Simulation summary

optB88-vdW gives CsBi2F7 (Cmmm) a Voigt–Reuss–Hill shear modulus of 18.54 GPa, a Hill-averaged Young's modulus of 49.68 GPa, a Poisson's ratio ν_H in the Hill approximation of 0.340, a v_L (polycrystal) of 3.687 km/s and a polycrystalline shear wave velocity of 1.816 km/s.

GGA-PBEsol gives CaSnSSe (Pmm2) a Voigt–Reuss–Hill shear modulus of 27.44 GPa, a Hill-averaged Young's modulus of 69.54 GPa, a Poisson's ratio ν_H in the Hill approximation of 0.267, a v_L (polycrystal) of 4.359 km/s, a polycrystalline shear wave velocity of 2.457 km/s and a Debye temperature (elastic) of 279.6 K.

MACE-MPA-0 (machine-learned potential) predicts that Al5P3As2 (Cm) has a Voigt–Reuss–Hill shear modulus of 41.04 GPa, a Hill-averaged Young's modulus of 107.2 GPa, a Poisson's ratio ν_H in the Hill approximation of 0.306, a H_V (empirical estimate) of 6.197 GPa, a v_L (polycrystal) of 7.122 km/s and a polycrystalline shear wave velocity of 3.766 km/s.

GGA-PBEsol gives ordered Rb0.75K0.25CuO (Imm2) a Voigt–Reuss–Hill shear modulus of 7.92 GPa, a Hill-averaged Young's modulus of 21.60 GPa, a highest Gamma-point phonon wavenumber of the calculated cell of 623.4 cm^-1, an E_mix (ref. KCuO and RbCuO, both Cmcm) of 3.505 meV per atom, a Poisson's ratio ν_H in the Hill approximation of 0.364 and a v_L (polycrystal) of 3.145 km/s.

GGA-PBEsol gives Mg3Zn3S4Te2 (P3m1) a Voigt–Reuss–Hill shear modulus of 17.87 GPa, a Hill-averaged Young's modulus of 48.30 GPa, a C11 of 81.62 GPa, a C12 of 40.49 GPa, a C13 of 34.66 GPa and a C33 of 106.8 GPa.

EAM (force field) gives TiPtAu2 (Cmcm) a Voigt–Reuss–Hill shear modulus of 28.83 GPa, a Hill-averaged Young's modulus of 81.56 GPa, a Poisson's ratio ν_H in the Hill approximation of 0.414, a v_L (polycrystal) of 3.546 km/s, a polycrystalline shear wave velocity of 1.356 km/s and a Debye temperature (elastic) of 178.6 K.

PET-OMAD-S (machine-learned potential) predicts that TiAg2 (P6/mmm) has a Voigt–Reuss–Hill shear modulus of 39.37 GPa, a Hill-averaged Young's modulus of 106.3 GPa, a C11 of 204.3 GPa, a C12 of 122.1 GPa, a C13 of 41.55 GPa and a C33 of 250.0 GPa.

PET-OMat-S (machine-learned potential) gives W3Nb2MoRu3Ni3 (P-1) a Voigt–Reuss–Hill shear modulus of 95.63 GPa, a Hill-averaged Young's modulus of 254.1 GPa, a highest Gamma-point phonon wavenumber of the calculated cell of 250.5 cm^-1, an E_mix (ref. WMoRuNi and WNbRuNi, both Pmmm) of -0.381 meV per atom, a Poisson's ratio ν_H in the Hill approximation of 0.329 and a v_L (polycrystal) of 5.460 km/s.

PET-OMat-S (machine-learned potential) gives Y4ZrTa3As4 (C2/m) a Voigt–Reuss–Hill shear modulus of 57.00 GPa, a Hill-averaged Young's modulus of 144.9 GPa, a highest Gamma-point phonon wavenumber of the calculated cell of 242.4 cm^-1, an E_mix (ref. YZrAs and YTaAs, both I4/mmm) of 8.928 meV per atom, a Poisson's ratio ν_H in the Hill approximation of 0.271 and a v_L (polycrystal) of 4.617 km/s.

PET-OMat-S (machine-learned potential) predicts that Ca3MgCu2 (P4/mmm) has a Voigt–Reuss–Hill shear modulus of 15.52 GPa, a Hill-averaged Young's modulus of 39.83 GPa, a C11 of 50.36 GPa, a C12 of 21.21 GPa, a C13 of 23.34 GPa and a C33 of 40.30 GPa.

PET-MAD-S 1.6 (machine-learned potential) predicts that KCaAs (P4/nmm) has a Voigt–Reuss–Hill shear modulus of 11.84 GPa, a Hill-averaged Young's modulus of 30.54 GPa, a C11 of 51.41 GPa, a C12 of 2.25 GPa, a C13 of 18.01 GPa and a C33 of 38.52 GPa.

GGA-PBEsol predicts that CsMgAuS2 (Cmme) has a Voigt–Reuss–Hill shear modulus of 10.64 GPa, a Hill-averaged Young's modulus of 27.87 GPa, a Poisson's ratio ν_H in the Hill approximation of 0.310, a v_L (polycrystal) of 2.700 km/s and a polycrystalline shear wave velocity of 1.417 km/s.